Computed values

r2SCAN+rVV10 gives PdCd₈Sn₇Sb₈As₈ (P1) a volume of 30.4 Å³/atom.
r2SCAN meta-GGA gives Sr₂VO₄Cl (Pbcm) an electronic permittivity by r2SCAN of 3.14.